Simulation summary

| formula | symmetry | system | functional | remark | result |
|---|---|---|---|---|---|
| CoFe4(0001) | No. 164 | 19.2 Å thick | DFT-r2SCAN | - | E_surf 3.18 J m⁻² |
| zinc selenide(110) | No. 136 | 12.1 Å thick | DFT-r2SCAN | - | mean nearest-neighbour distance 2.354 Å; film thickness (nucleus to nucleus) 11.48 Å; smallest interatomic separation 2.255 Å |
| PtAg3 | C2/m | (010) surface, 8.5 Å film | DFT-r2SCAN | - | mean nearest-neighbour distance 2.762 Å; film thickness (nucleus to nucleus) 7.153 Å; smallest interatomic separation 2.648 Å |
| CuLuO2 | No. 194 | neutral point defect He(i), relative to the pure elements, supercell of 32 atoms | DFT-HSE06 | - | formation energy 0.86 eV |
| Hf2Zn3 | No. 63 | - | DFT-PBEsol | - | Debye temperature from elastic wave velocities 323.7 K |
| Ni8Pt(100) | No. 139 | 7.5 Å thick | DFT-HSE06 | doubtful: the cells may be in different spin or electronic states, so their differences needn't come from the stated change | net magnetic moment μ 0.83 Bohr magnetons per atom |
| Al5Ru6Ti | No. 12 | point defect Cd(Al) (site 1 of 3), on 1 of 15 sublattice sites | DFT-HSE06 | - | substitutional energy 3.36 eV |
| lithium peroxide(11-20) | No. 187 | 6.2 Å thick | DFT-PBEsol | - | E_surf 0.93 J m⁻² |
| C6NbTi5(010) | No. 12 | 9.2 Å thick | DFT-r2SCAN | - | mean nearest-neighbour distance 2.078 Å; film thickness (nucleus to nucleus) 7.630 Å; smallest interatomic separation 2.025 Å |
| Ac2SiBr2 | - | neutral Si-on-Br antisite in a sheet, 35-atom cell | HISS | doubtful | M_tot per cell 1 μ_B |
| FrRbSb3 | Fmmm | neutral Rb vacancy, 30-atom cell, from the pure elements | DFT-r2SCAN | - | formation energy 2.22 eV |
| Ba2F6Pb(001) | No. 71 | 6.4 Å thick | r²SCAN+rVV10 | - | calculated direct gap Eg,dir 5.336 eV |
| Hf2ZrTiN4 | P4/mmm | C substituting for N (next to 4 Hf and 2 Zr), 1 in 16 | SOGGA | doubtful: it includes the strain energy of another functional's geometry | substitutional energy 1.90 eV |
| Sr2LaAg6 | P6/mmm | (10-10) surface, 7.1 Å film | DFT-PBEsol | - | workfunction 3.37 eV |
| Mg4Zn4S7Se | Pm | Cl substituting for S (site 5 of 7), 1 in 14 | r²SCAN+D4 | doubtful | M_tot per cell 0.999 μ_B; largest on-site spin moment 0.168 μ_B |
| hcp silver | No. 194 | point defect In(Ag), on 1 of 36 sublattice sites | DFT-PBEsol | doubtful | density of electronic states g(E) within roughly 0.4 eV on either side of the Fermi level 0.254 states/eV per atom |